First-principles data

Ni₄Pt in I4/m, tetragonal | PBEsol+SOC | net moment: 0.56 μB/atom
Cd₂K₂TlRbO₄ in P4mm, tetragonal, superlattice, 2/2 stacking | r²SCAN | calculated band gap: 0.46 eV